Calculated properties

V2AuCuAg4Te8 [I-4m2] was studied in LDA, where its E_f equals -0.1 eV per atom.

The point defect Nb(Ti) (next to 6 Al, 2 Cu and 4 Ti) in Al5CuTi6 [Cmmm] (substituted fraction x = 1/18) was studied in PET-OMAD-S (machine-learned potential), where its ΔE_sub equals 0.1 eV.